DFT results

Calculations on Al₄Ga₂InYO₁₂ (R3) with LDA (remark: doubtful: it includes the strain energy of another functional's geometry) yield an E_mix (ref. YGaAl₂O₆ and InGaAl₂O₆, both R32) of -2.173 meV atom⁻¹.